Computed values

We ran PBEsol ΔSCF on r²SCAN geometries on the (As_Si + Zr_Si) complex in low quartz (SiO2) (charge +1, atom: As with 4 O at 1.66 to 1.69 Å, part of the defect) (remark: such values missed their lab check) and found that its As 3d core-level binding energy shift relative to substitutional As on the Si site in charge state +1 is -0.35 eV.
We ran PBEsol ΔSCF on r²SCAN geometries on the (C_As + v_As) complex in ZB GaAs (charge +2, atom: As with 4 Ga at 2.39 to 2.50 Å, 4.0 Å from the defect) (remark: such values missed their lab check; one k-point can split like atoms by about 0.3 eV) and found that its As 3d core-level binding energy shift from the defect-free crystal is 0.54 eV.
When an As atom (bonded to 1 Ga at 2.49 Å, 1 As at 2.50 Å and 1 In at 2.63 Å; 0.0 Å from the defect's centre; 1.0 Å into the In0.5Ga0.5As from the interface) at an As dangling bond (backed by one As, one Ga and one In) (charge -1; 1.0 Å into the In0.5Ga0.5As from the interface) in a stack of Al2O3 on the As-terminated (001) face of In0.5Ga0.5As is calculated with r²SCAN ΔSCF on HSE06 geometries (remark: atoms' shifts narrowly missed their lab check; one small model of the interface; the alloy is an ordered stand-in), the As 3d core-level shift relative to the mean binding energy inside defect-free In0.5Ga0.5As is -0.22 eV.
When a vacancy of As next to a vacancy of Ga in CuAu-I ordered InGaAs2 (P-4m2) (In and Ga in alternate (001) planes (the real alloy is mostly random), charge 0, atom: As with 1 Ga at 2.43 Å and 2 In at 2.58 to 2.59 Å, 2.2 Å from the defect) is calculated with r²SCAN ΔSCF (remark: such values missed their lab check; one k-point can split like atoms by about 0.3 eV), the As 3d core-level binding energy shift from the defect-free crystal is -0.67 eV, the initial-state contribution to the As 3d core-level shift relative to the perfect crystal is -0.64 eV and the final-state contribution to the As 3d core-level shift relative to the perfect crystal is -0.03 eV.